Calculated properties

Ca2Pd4GeSi [P-3m1] by DFT-r2SCAN => heat of formation -0.72 eV per atom
C12H12N2Te2 [P-1] by r2SCAN+rVV10 => effective mass of electrons 1.60 m₀
Cu(O2)F [C222_1] by DFT-HSE06 => computed E_gap 0.49 eV
TiVO4 [Pm] by r2SCAN+U => shortest V–O bond length 1.73 Å, shortest Ti–O bond length 1.90 Å
Cs3PaSe8 [I-42m] by r2SCAN+rVV10 => bulk-to-shear modulus ratio 2.08, longitudinal sound velocity 2.50 km/s, transverse sound velocity 1.35 km/s, average sound speed v_avg 1.51 km/s, Debye temperature θ_D 137 K, minimum lattice thermal conductivity κ_min 0.27 W/m-K
Hf3Au5 [P4/mmm] by DFT-r2SCAN => heat of formation -0.56 eV per atom
Mg6Ir [Cmcm] by DFT-r2SCAN => ⟨V_Bader⟩(Mg) 10.5 Å3, ⟨V_Bader⟩(Ir) 65.5 Å3
Cs5FeO4 [P2_1/c] by r2SCAN+U+rVV10 => elastic constant C44 10.5 GPa, elastic constant C55 8.8 GPa, elastic constant C66 11.9 GPa, elastic constant C15 -3.3 GPa, elastic constant C25 -1.6 GPa, elastic constant C35 -0.9 GPa